Simulation summary

one iron atom on an unsupported, defect-free monolayer of 1H-MoTe2 by rev-vdW-DF2 on r2SCAN+rVV10 geometries (remark: not checked against measurements; assumes that the spin changes freely) -> cross-layer diffusion barrier from the global-minimum site 3.05 eV
single Ti atom on freestanding pristine monolayer InSe by rev-vdW-DF2 on r2SCAN+rVV10 geometries (remark: not checked against measurements; the highest hop lies on one face, not in the crossing; assumes that the spin changes freely; a lower state that displaces an atom of the sheet isn't counted) -> cross-layer diffusion barrier from the global-minimum site 1.01 eV
single Ir atom on freestanding pristine monolayer InSe by r2SCAN+rVV10 (remark: not checked against measurements) -> cross-layer diffusion barrier from the global-minimum site 2.16 eV
one Ta adatom on free-standing monolayer 1H-MoS2 carrying a columnar O double substitution of S by HSE06+rVV10 on r2SCAN+rVV10 geometries (remark: not checked against measurements; a lower state that displaces an atom of the sheet isn't counted) -> cross-layer diffusion barrier from the global-minimum site 2.73 eV
single Mg atom on freestanding pristine monolayer 1T-PtSe2 by RPBE on r2SCAN+rVV10 geometries (remark: not checked against measurements; may not be converged) -> cross-layer diffusion barrier from the global-minimum site 2.01 eV
one W atom on free-standing monolayer 1H-WSe2 with a vacancy of one W and three of its Se neighbours (cut from the upper face) by RPBE on r2SCAN+rVV10 geometries (remark: not checked against measurements; leaving the opening costs more) -> cross-layer diffusion barrier from the global-minimum site 1.57 eV
single W atom on free-standing monolayer 1H-MoS2 with a V_MoS6 vacancy complex (one Mo and its six S neighbours missing) by r2SCAN+rVV10 (remark: not checked against measurements; the empty opening is metastable; assumes that the spin changes freely; leaving the opening costs more; a lower state that displaces an atom of the sheet isn't counted) -> cross-layer diffusion barrier from the global-minimum site 0.74 eV
one Zr atom on free-standing monolayer h-BN with a single B vacancy whose 3 rim atoms are replaced by O by HSE06+rVV10 on r2SCAN+rVV10 geometries (remark: not checked against measurements; the highest hop lies on one face, not in the crossing; assumes that the spin changes freely) -> cross-layer diffusion barrier from the global-minimum site 1.68 eV